{"compound": "tetragonal MgCr2Pd5Pt4", "space_group": "P4/mmm", "method": "DFT-r2SCAN", "G-modulus [GPa]": 68, "Young modulus [GPa]": 182}
{"compound": "HfZrI8", "space_group": "P-1", "method": "DFT-r2SCAN", "G-modulus [GPa]": 4, "Young modulus [GPa]": 11}
{"compound": "orthorhombic InAl2P3", "space_group": "Cmc21", "method": "DFT-r2SCAN", "G-modulus [GPa]": 44, "Young modulus [GPa]": 113}
{"compound": "orthorhombic Ca5La5Ge6", "space_group": "Amm2", "method": "DFT-r2SCAN", "G-modulus [GPa]": 30, "Young modulus [GPa]": 74}